Computed values

| Formula | Case | Theory | Remark | Result |
|---|---|---|---|---|
| amorphous indium gallium zinc oxide with an atomic ratio of In:Ga:Zn = 2:1:3 | O atom (bonded to 2 In and 1 Zn at 1.88 to 2.09 Å), pristine structure from quench run 4 | HSE06 on r2SCAN geometries | such values missed their lab check; a learned potential made the glass | quadrupole coupling C_Q of ¹⁷O 5.65 MHz |
| Si0.5Ge0.5(100)-(2×1), with one H on each dimer atom, then modified (H replaced by Cl: 3.3 per nm²) | recoil ejection of SiCl from the surface, kick along the outward normal to the group SiCl as a whole, which has 3 Si-Ge bonds to the surface and whose Si lies 1.93 Å below the highest atom, 1.22 nm² cell at 0 K | DFT-r2SCAN | not checked against measurements | frozen-atom removal energy (to take neutral SiCl far away with every atom frozen) 5.85 eV |
| rhombohedral LaAlO3 | point defect C_i, most stable configuration on the diffusion path | DFT-HSE06 | rough, as the host's stress is far from linear; a rival form or path lies close; not checked against measurements | relaxation volume (charge -2, Fermi level at the valence band top) 19.2 Å³; relaxation volume (charge -2, Fermi level at the conduction band bottom) 22.1 Å³ |
| near-interface Si dangling bond with three C back-bonds at SiO2/4H-SiC(11-20) | 0.8 Å into the 4H-SiC from interface 1, total charge 0, reaction: Si-H + H′2 → Si-H′ + HH′ | DFT-r2SCAN | one path at one site in one model; an end point may not be fully relaxed; the path dips below its end; the products have a lower arrangement; only H's modes are counted; the same calculation in HSE06 missed its lab check | zero-point correction to the forward barrier (with hydrogen) 0.026 eV; zero-point correction to the forward barrier (with deuterium) 0.019 eV; zero-point correction to the reverse barrier (with hydrogen) 0.008 eV; zero-point correction to the reverse barrier (with deuterium) 0.006 eV; zero-point correction to the reaction energy (with hydrogen) 0.018 eV; zero-point correction to the reaction energy (with deuterium) 0.013 eV |